Computed values

bare Mo(110), reaction Mo(cht)(CO)3 → Mo(cht)(CO)2* + CO* (Mo(cht)(CO)3 = tricarbonyl(cycloheptatriene)molybdenum) at a full inhibitor layer of acetylacetone (enol) (bound by Hacac → C5H7O2* + ½ H2; 3.3 per nm²), less one molecule per cell,, 1.54 nm² cell, gas at 10 Pa / transition-state theory on optB88-vdW//r²SCAN+rVV10 (remark: not checked against measurements; a higher saddle may lie on the way; a spectator ligand has slipped on or left its metal; no saddle was found; the product can fall back, so it assumes a further step that takes 1 s; the products lie above the transition state; with estimated vibrations) / log10 of the site-normalized net reaction rate in s⁻¹ at 150 °C, with competing channels neglected: -5.0 / log10 of the site-normalized net reaction rate in s⁻¹ at 250 °C, with competing channels neglected: -7.2 / log10 of the site-normalized net reaction rate in s⁻¹ at 350 °C, with competing channels neglected: -8.7
gaseous c-C4F7, name: heptafluorocyclobutyl radical / r²SCAN-D4//ωB97X-D3(BJ) (remark: not checked against measurements) / VIE: 10.62 eV / VEA: 2.00 eV / vertical electron detachment energy of the anion: 3.63 eV
missing O atom near the interface of amorphous HfO2 with amorphous InGaZn4O7, 2.7 Å from interface 1 in a-InGaZn4O7, coordinated by 1 Ga and 3 Zn / r2SCAN meta-GGA (remark: one site in one model; a metastable level in HSE06; the glass itself may hold the carrier; the same calculation in HSE06 missed its lab check) / +1/0 CTL referenced to the VBM of amorphous InGaZn4O7: 1.27 eV
CH3C(O)CHC(CH2)O* ⟶ CH3C(O)CHCCH2* + O* at the Si-terminated (011) facet of IrSi (lattice constants b < a < c) / optB88-vdW//rev-vdW-DF2 (remark: not checked against measurements) / reaction energy E_rxn, non-interacting separate adsorbates: 0.82 eV
hydroxylated m-HfO2(-111) slab with 2.3 singly coordinated and 2.3 bridge-bonded OH groups per nm² of surface, Ta atom (in C10H31N5Ta; bonded to 5 N, and to O of the surface) of reacted Ta(NMe2)5 (turned into C10H31N5Ta (with H from the slab, on Hf and O)), adsorbed at an areal density of 0.76/nm² / r²SCAN on r²SCAN+rVV10 geometries (remark: other products may be lower) / ground-state Bader charge of Ta: 2.68 e / Bader charge of Ta with the core hole (hole charge included): 2.41 e / Bader electrons gained by the adsorbate upon core-hole creation (overestimates the charge transfer): 0.27
gaseous Ga(CH2SiMe3)Cl2, name: dichloro(trimethylsilylmethyl)gallium / binary-encounter-Bethe (BEB) theory on Hartree-Fock orbitals with an ωB97M-V threshold (remark: not checked against measurements) / ⟨σ_ion v⟩ for Maxwellian electrons at kT_e = 2 eV: 3.3e-16 m³/s / ⟨σ_ion v⟩ for Maxwellian electrons at kT_e = 3 eV: 3.4e-15 m³/s / ⟨σ_ion v⟩ for Maxwellian electrons at kT_e = 5 eV: 2.6e-14 m³/s / ⟨σ_ion v⟩ for Maxwellian electrons at kT_e = 10 eV: 1.5e-13 m³/s
free-standing (001) slab of polar orthorhombic (Pca21) HfO2 with 6 cation layers, bulk P ∥ c, 1×2 cell, 2 × [OH⁻(ads) on the +P face, H⁺(ads) on the −P face] + 2 Dy_Hf + 1 V_O per 52 Å² cell, central layers doped / LDA on r²SCAN+rVV10 geometries (remark: not checked against measurements; the doped film is only metastable; sensitive to the arrangement of H; its sign can depend on which middle layer the dopants took) / Δ[E_vac(+P face) − E_vac(−P face)] on doping: -1.39 eV
shorted metal-ferroelectric-metal structure of Pca2_1 Hf0.5Zr0.5O2(001) with Mo(110) as top and bottom electrodes, monodomain ferroelectric 6 cation layers thick, bcc Mo strained to be commensurate with it, ordered cation sublattice, sharp interfaces, zero of polarization at cubic fluorite / r²SCAN+rVV10 (remark: not checked against measurements; the film is so thin that its interfaces distort its middle) / out-of-plane electric field E_film (negative if opposed to the polarization P): -1.2 MV/cm
beta-silicon nitride in P63/m, point defect N_i, charge -1, on the N site with 3 Si at 1.73 to 1.74 Å, atom: N with 1 N at 1.54 Å and 3 Si at 1.70 to 2.15 Å, part of the defect / HSE06 ΔSCF on r²SCAN geometries (remark: such values missed their lab check) / N 1s binding energy minus its site-averaged value in the defect-free lattice: -0.78 eV
reduced-density amorphous InGaZnO4 (ρ = 5.24 g cm⁻³), In atom (neighbours O at 2.06, 2.07, 2.11 and 2.30 Å; H at 1.79 Å; nearest metal Ga at 3.04 Å; 1.79 Å from the defect) at an O vacancy holding two H (charge +2; as one H on metal and a hydroxyl; the missing O was bonded to 2 In and 2 Zn; nearest metals In at 2.0 Å, In at 2.2 Å, Zn at 2.2 Å, Zn at 2.3 Å and Ga at 3.4 Å) / LAK ΔSCF on r²SCAN geometries (remark: not checked against measurements; a learned potential made the glass; without the cell's charged background, about 0.2 eV higher per unit of positive charge) / In 3d core-level binding energy shift relative to the In average in the defect-free film: 0.35 eV
gas-phase dissociation GeMe3(SiCl3)⁺ → GeMe3 + SiCl3⁺ / ωB97M-V//ωB97X-D3(BJ) (remark: not checked against measurements) / dissociation energy (T = 0 K): 2.33 eV
gaseous GeEt3⁻, singlet, anion of: triethylgermanium / ωB97X-D3(BJ) / Ge–C distance (center to ligand): 2.043 Å / angle C-Ge-C: 96 degrees
the gas-phase reaction ZrCp2(NMe2)2 → ZrCp2(NMe2) + NMe2 / r²SCAN-D4//PBE0-D3(BJ) (remark: not checked against measurements) / bond strength as the dissociation enthalpy at T = 298 K: 265.4 kJ/mol
a-InGaZnO (In:Ga:Zn = 3:2:1), Ga atom (bonded to 4 O; 3.05 Å from the defect) at an O vacancy holding two H (charge 0; as two H on metals; the missing O was bonded to 2 In, 1 Ga and 1 Zn; nearest metals Zn at 1.9 Å, Ga at 2.1 Å, In at 2.5 Å, In at 3.1 Å and In at 3.6 Å) / r2SCAN meta-GGA (remark: such values missed their lab check; a learned potential made the glass; the sign means little, as η is near 1) / ⁷¹Ga NMR quadrupolar coupling parameter C_Q: -16.6 MHz / electric field gradient asymmetry parameter: 0.92
H interstitial at the a-SiO2/a-InGaZnO4 interface, structural model 2, d = 3.5 Å from interface 2 into a-InGaZnO4, bonding: 1 O (q = +1), 1 Ga + 1 In (q = -1), EF = VBM of a-InGaZnO4, reference: molecular H2 / r2SCAN meta-GGA (remark: one site in one model; not converged with the cell's size; not checked against measurements) / E_form(q = -1): 2.79 eV
gas-phase dissociation GeHEt3 → GeHEt2 + C2H5 / r²SCAN-D4//ωB97X-D3(BJ) (remark: not checked against measurements) / dissociation energy at 0 K: 2.93 eV